{"formula": "WP5O15", "sg": "P21/m", "xc": "r²SCAN+U+rVV10", "net spin moment [Bohr magnetons per atom]": 0.00}